La3CoSn [Pm-3m], -0.8% biaxial strain in the (111) plane / OFR2 / DOS within ~0.2 eV of EF 0.712 states/eV per atom / strain energy 1.546 meV per atom / avg. in-plane stress (+ = tension) -0.947 GPa
ZrTiS4 [P-3m1], -2.25% biaxial strain in the (0001) plane, other dimensions held / rev-vdW-DF2 / strain energy 11.48 meV per atom / avg. in-plane stress (+ = tension) -4.087 GPa
ScWB2 [Amm2] / optB88-vdW (remark: doubtful: it includes the strain energy of another functional's geometry) / formation enthalpy -0.56 eV per atom
ordered Zn0.5Cd0.5O [P4/mmm], +3.6% uniaxial strain along [001], other dimensions held / r²SCAN / wavenumber of the lowest-lying optical phonon at the Brillouin zone centre (negative if imaginary) -174.7 cm⁻¹